DFT results

DFT (LDA) predicts that monoclinic ZrO2, space group P21/c, with Ti substituted on 6.25% of the cation sublattice (clamped to the polar phase's (111) plane at +1% biaxial strain, in its own lowest orientation, one quasi-random Zr30Ti2O64 cell) (remark: not checked against measurements) has a short lattice constant of the pseudocubic cell of 4.882 angstrom, an intermediate pseudocubic lattice parameter of 5.029 angstrom and a long-axis lattice parameter of the pseudocubic cell of 5.256 angstrom.
r2SCAN+rVV10 predicts that the reaction [C2H3O2]* + Ru(tmm)(CO)3 → [C2H3O2]Ru(tmm)(CO)2* + CO (Ru(tmm)(CO)3 = tricarbonyl(trimethylenemethane)ruthenium) at a full inhibitor layer of acetic acid (bound by AcOH + OH* → C2H3O2* + H2O; 5.6 per nm²), less one molecule per cell, on Cu2O(100) with 5.6 bridging OH per nm² (a model of copper's native oxide) (1.43 nm² cell) (remark: an unconfirmed saddle) has an interatomic distance between the reacting ruthenium and oxygen atoms at the transition state of 2.67 angstrom and an interatomic distance between the reacting ruthenium and carbon atoms at the transition state of 2.68 angstrom.
transition-state theory on rev-vdW-DF2//r2SCAN+rVV10 gives tetrakis(tert-butoxo)hafnium adsorbed on a full inhibitor layer of acetic acid (bound by AcOH + OH* → C2H3O2* + H2O; 6.7 per nm²), less one molecule per cell, on amorphous HfO2 with 6.7 OH per nm² (1.19 nm² cell) (remark: not checked against measurements; crowded by its periodic images; one patch of a glass that a learned potential made; with estimated vibrations) a common logarithm of k_des in s⁻¹ for the molecularly adsorbed species leaving intact at 150 °C of 12.2.
scalar-relativistic r2SCAN gives an isolated system of one neutral copper atom and one neutral selenium atom (lowest electronic state found, classical scattering by the repulsive part of the potential, Se striking Cu at rest, by laboratory energy) (remark: not checked against measurements) a Sn at 224 eV of 398 eV Å², a Sn at 673 eV of 770 eV Å², a Sn at 2243 eV of 1440 eV Å² and a Sn at 6728 eV of 2200 eV Å².
r2SCAN+rVV10 gives a Cl monomer on Al(111) a d(ad–Al), shortest, most stable site of 2.19 angstrom, a perpendicular height over the clean surface's highest atom, in the most favorable site of 2.53 angstrom and a magnitude of the adatom's Hirshfeld magnetic moment (spin only) at the lowest-energy site of 0.00 μ_B.
HSE06 ΔSCF on r2SCAN+rVV10 geometries predicts that a surface C atom (bonded to 3 H, and to B of the adsorbate; 2.0 Å below the adsorbate-free surface's top heavy atom) beside reacted BF3 (split into CH3BF2 (with CH3 from the slab, with no bond to the surface) and F (on Si)) on a-SiO2 (4.1 Si-CH3/nm²) (coverage 0.69 per nm²) (remark: its lab check passed, but had no case like this; one small patch, and a learned potential made the glass; other products may be lower) has a C 1s BE (vs. E_vac of the adsorbate-free surface, one-point calibration to experiment) of 289.16 eV.
r2SCAN+rVV10 gives a 6-atom Rh cluster on β-Si3N4(10-10) with 4.5 NH2 and 4.5 NH per nm² (unreacted with the surface) (remark: this method missed its lab check; an atom lies within the surface; a lower flat form between the capping groups may have been missed) an energy of the heaped or upright form less the flat-lying form of -2.06 eV.
ωB97M-V//r2SCAN+rVV10 predicts that the etch step (*Si)2(*SiF)SiF + HF(g) → (*Si)(*SiF)SiF2 + *SiH (HF breaking the Si-Si back bond) on Si(100)-(2×1), with one F on each dimer atom (1.18 nm² cell) (remark: r2SCAN+rVV10 missed its lab check on barriers) has a forward activation barrier starting from the adsorbed reactant of 1.73 eV, a transition state energy with respect to the separated reactants of 1.32 eV and a reverse activation energy of 2.15 eV.